First-principles data

SnSTe [I212121] (-2% uniaxial strain along [100]) was studied in PBEsol, where its total energy per atom referenced to zero strain equals 0.762 meV per atom and its uniaxial stress (+ tensile, − compressive) equals -0.372 GPa. Within PBE0, YInN2 [P3m1] is found to have a computed bandgap energy of 2.20 eV.